{"compound": "(101) surface of α-cristobalite SiO2 with 4.9 Q³ silanols per nm²", "system": "reaction O-H* + Si(OMe)4 → O-Si(OMe)3* + MeOH (first ligand exchange), 1.63 nm² cell", "method": "r²SCAN+rVV10", "H-O distance at the transition state (a bond that the reaction forms, shorter of two) [Å]": 1.25, "H-O distance at the transition state (a bond that the reaction forms, longer of two) [Å]": 1.27, "TS bond length of the new Si-O bond [angstrom]": 1.70, "interatomic O-H distance at the TS for the shorter of two bonds that break [angstrom]": 1.14, "interatomic O-H distance at the TS for the longer of two bonds that break [angstrom]": 1.16, "saddle-point distance R(Si···O) of the bond broken in the reaction [angstrom]": 1.80}